DFT results

1. ordered Zr0.5Hf0.5O2 (P-4m2, No. 115), under an applied pressure of 6 GPa: r²SCAN calculated energy gap 4.86 eV
2. YPt2Si2 (P4/nmm, No. 129): GGA-PBEsol near-Fermi-level density of states (DOS, window half-width ≈ 0.2 eV) 0.487 states/eV per atom
3. HgGa5 (P-6m2, No. 187): PET-OMAD-S (machine-learned potential) formation energy from the elements 0.06 eV per atom
4. InGa2As3 (I-4m2, No. 119), (001) biaxial strain, ε = +2.4%: PBE+D3(BJ) cell volume per atom 25.7 Å3/atom